vdW-DF run on hexagonal RhCo (P-6m2, no. 187), biaxial ε∥ = +1.2%, (10-10) plane finished: volume = 14 Å³/atom